Computed values

Ag6 In1 Sb1 (Pmm2) by r2SCAN → lattice constant a 4.842 Å, lattice constant b 6.003 Å, lattice constant c 5.204 Å